First-principles data

Calculations on a (100) slab of GaTiSb (Fdd2) (6.6 Å film) with SCAN yield a density of electronic states g(E) within roughly 0.2 eV on either side of the Fermi level of 0.719 states/eV per atom.

With MS2, we obtain for 4H-metallic silver a density of electronic states g(E) within roughly 0.2 eV on either side of the Fermi level of 0.269 states/eV per atom and a mean carrier speed at the Fermi energy of 13.66 10⁵ m/s.

With GGA-PBEsol, we obtain for a (001) slab of RhRu2 (C2/c) (6.4 Å film) a density of electronic states g(E) within roughly 0.2 eV on either side of the Fermi level of 1.436 states/eV per atom.

With GGA-PBEsol, we obtain for Mg2Sn2As3 (R3m) a density of electronic states g(E) within roughly 0.2 eV on either side of the Fermi level of 0.324 states/eV per atom.

Calculations on a (110) slab of W6C5 (C2/m) (8.7 Å film) with LDA yield a density of electronic states g(E) within roughly 0.2 eV on either side of the Fermi level of 0.378 states/eV per atom.

With LDA, we obtain for a film with its surfaces parallel to the (100) planes of WTa (about 10 Å thick, with Mo for the outermost Ta) (remark: doubtful) a density of electronic states g(E) within roughly 0.2 eV on either side of the Fermi level of 1.464 states/eV per atom.

Calculations on a (010) slab of NbTi3CN3 (Cm) (7.5 Å film) with r²SCAN yield a density of electronic states g(E) within roughly 0.2 eV on either side of the Fermi level of 0.440 states/eV per atom.

With rev-vdW-DF2, we obtain for a (010) slab of NiFeB2 (P21/m) (10.6 Å film) (remark: doubtful) a density of electronic states g(E) within roughly 0.2 eV on either side of the Fermi level of 0.437 states/eV per atom.

With RPBE, we obtain for a (110) slab of AlGaCoRu (P4mm) (8.4 Å film) a density of electronic states g(E) within roughly 0.2 eV on either side of the Fermi level of 1.005 states/eV per atom.

Calculations on a (010) slab of calcium diantimonide (P21/m) (4.3 Å film) with GGA-PBE yield a density of electronic states g(E) within roughly 0.2 eV on either side of the Fermi level of 0.931 states/eV per atom.

Calculations on VGe2Sb (R3m) with LDA+SOC yield a density of electronic states g(E) within roughly 0.2 eV on either side of the Fermi level of 0.753 states/eV per atom and a mean carrier speed at the Fermi energy of 2.438 10⁵ m/s.

With WC, we obtain for a (110) slab of BiPtHf (I4mm) (9.7 Å film) (remark: doubtful) a density of electronic states g(E) within roughly 0.2 eV on either side of the Fermi level of 0.376 states/eV per atom.